Computed values

the gas-phase reaction AlCl2(NEtMe) → AlCl(NEtMe) + Cl was studied in PBE0-D3(BJ), where its Al-Cl bond length to the leaving ligand in the reactant equals 2.085 Å, its sum of Wiberg-Mayer bond orders to the leaving ligand equals 0.94, its relaxed bond force constant k$_{relaxed}$ for the bond that dissociates equals 265 N/m, its Q$_{Bader}$(L), L = leaving ligand, reactant geometry equals -0.82 e and its vertical electronic dissociation energy (unrelaxed fragments) equals 491 kJ/mol.